First-principles data

HNEtMe adsorbed on bare Rh(111), undissociated, 1.01 molecules/nm² by vdW-DF2 → length of the shortest adsorbate-to-surface N-Rh bond 2.29 Å